Simulation summary

crystal, space group, system, method, result
SrMgCoF6, P-31c, "(10-11) surface, ending in F over F and Mg, from the bulk band edges", r2SCAN+U, E_vac − E_VBM 6.47 eV
La6SbP2Se3(11-2) surface, C2/m, La6SbP2Se3 termination above La6SbP2Se3, r2SCAN+rVV10, surface energy per unit area 0.73 J m⁻²